Simulation summary

According to r²SCAN, a (12-32) slab of Ru3OsSi4 (ruthenium osmium silicide) (space group No. 146) (remark: may be polar) has a surface energy of 2.52 J/m2. According to r2SCAN+rVV10, Tl2Mg3Te4 (space group P-3m1) has a magnetic moment of 0.00 μB/atom. According to GGA-PBEsol, Hf4GaSnC2 (hafnium gallium tin carbide) (space group No. 187) has a density of 11.71 g/cm³, an energy above competing phases of 5 meV/atom and a states at Fermi level of 0.27 per eV per atom. According to r²SCAN, Ca2GeSi3 (space group Imm2) has a magnetic moment of 0.00 μB/atom. At the Boltzmann equation in r2SCAN level, Lu2S3 (space group R-3c) (temperature: 300) shows a mean lattice thermal conductivity at 300 K by the Boltzmann equation in r2SCAN of 6.59 W/(m K), a lattice thermal conductivity in r2SCAN at 300 K in the worst direction of 6.00 W/(m K), a ratio of the best direction's lattice thermal conductivity to the worst's at 300 K by the Boltzmann equation in r2SCAN of 1.28, a mean width of the phonons, as a share of their frequency, at 300 K by the Boltzmann equation in r2SCAN of 1.70 % and a share of the lattice thermal conductivity that is tunnelling between modes at 300 K by the Boltzmann equation in r2SCAN of 2.00 %. According to r2SCAN+U, Ni2PdPtO6 (nickel palladium platinum oxide) (space group No. 146) has a shear modulus of 82 GPa and a Young's modulus of 217 GPa. At the r²SCAN level, In2P3N7 (space group No. 113) (temperature: 300) shows a lattice thermal conductivity along c at 300 K by the Boltzmann equation in r2SCAN of 1.49 W/(m K). According to r²SCAN, BiTe4 (bismuth telluride) (space group No. 166) has a root-mean-square Fermi velocity of 10.36 10⁵ m/s, a plasma frequency along a of 7.40 eV, a plasma frequency along b of 7.40 eV and a plasma frequency along c of 5.68 eV. According to r²SCAN, Ti6GaSbH2 (space group No. 139) has a formation energy of -0.47 eV/atom. At the r²SCAN level, a (112) slab of MgTiRuS4 (magnesium titanium ruthenium sulfide) (space group No. 74) (remark: perhaps lowered by a distortion) shows a surface energy of 0.60 J/m2. According to Boltzmann equation in r2SCAN, TiSn2O6 (space group P42/mnm) (temperature: 300) has a mean lattice thermal conductivity at 300 K by the Boltzmann equation in r2SCAN of 18.69 W/(m K), a lattice thermal conductivity in r2SCAN at 300 K in the worst direction of 17.6 W/(m K), a ratio of the best direction's lattice thermal conductivity to the worst's at 300 K by the Boltzmann equation in r2SCAN of 1.19, a mean width of the phonons, as a share of their frequency, at 300 K by the Boltzmann equation in r2SCAN of 1.43 % and a share of the lattice thermal conductivity that is tunnelling between modes at 300 K by the Boltzmann equation in r2SCAN of 2.85 %. At the r²SCAN level, Ba2ScHfO6 (barium scandium hafnium oxide) (space group No. 225) shows a shear modulus of 81 GPa and a Young's modulus of 204 GPa. According to r2SCAN+rVV10, TiNb2Te (titanium niobium telluride) (space group No. 129) has a density of 7.37 g/cm³, an energy above competing phases of 67 meV/atom, a cohesive energy of 5.58 eV/atom and a states at Fermi level of 0.73 per eV per atom. At the r²SCAN level, a (211) slab of RhCuAl2 intermetallic (space group No. 225) shows a work function of 4.49 eV. At the r2SCAN, quasi-harmonic to first order level, MgAl2O4 spinel (space group No. 227) shows a mean linear thermal expansion at 300 K by r2SCAN of 5.7 10⁻⁶/K, a mean linear thermal expansion from 300 to 1000 K by r2SCAN of 7.8 10⁻⁶/K, a mean Grüneisen parameter at 300 K by r2SCAN of 1.15 and a thermal pressure coefficient at 300 K by r2SCAN of 3.32 MPa/K. Experimentally, it has a linear thermal expansion coefficient of 7.6 10⁻⁶/K (cubic, 298 K) and a Grüneisen parameter of 1.43 (spinel, single crystal, 298 K, natural spinel disordered by heat treatment). At the G₀W₀@r2SCAN (with r2SCAN's spin-orbit coupling added) level, 3R-MoSe2 (space group No. 160) shows a calculated least direct gap by G0W0 with spin-orbit coupling of 1.71 eV and a calculated excess of the least direct gap over the band gap by G0W0 with spin-orbit coupling of 0.46 eV. According to r2SCAN+rVV10, Be5Sb2SiTe4 (space group No. 115) has a bulk modulus of 62 GPa. According to GGA-PBEsol, Zr3Al2 (space group P42/mnm) has a volume of 19.9 Å³/atom. According to r2SCAN+U, LuMgFeO4 (lutetium magnesium iron oxide) (space group No. 160) has a formation energy of -2.86 eV/atom. According to r²SCAN, MgCuSn intermetallic (space group No. 216) has a least plasma energy over polarisations of 7.12 eV, a ratio of the second-greatest to the greatest of the three principal plasma energies of 1, a share of sunlight that a flat surface absorbs of 31 %, a transmittance of daylight through a film 10 nm thick of 70 %, a plasmonic quality −ε1/ε2 at 633 nm of 1.20 and a reflectance at 633 nm of 53 %. According to r²SCAN, the Sr3Ca2LuAlSn5O18(10-1) surface (space group No. 11) has a surface energy of 1.14 J/m2. According to r²SCAN, Rb4Au3Cl (rubidium gold chloride) (space group No. 229) has a volume of 34.1 Å³/atom. At the r2SCAN+U level, Zn2W3O8 (zinc tungsten oxide) (space group No. 186) (temperature: 300) shows a lattice thermal conductivity along c at 300 K by the Boltzmann equation in r2SCAN+U of 6.88 W/(m K). At the GGA-PBEsol level, TaMoN (tantalum molybdenum nitride) (space group No. 129) shows a density of 13.27 g/cm³, an energy above competing phases of 1 meV/atom and a states at Fermi level of 0.24 per eV per atom.